First-principles data

r2SCAN meta-GGA run on BaLu2Te4 (Pnma), (111) surface finished: surface energy = 0.6 J/m2